Calculated properties

Calculations on RuMg6S6O2 (I4/mmm) with r2SCAN yield a direction-averaged hole mass m_h (harmonic mean) of 2.448 m₀.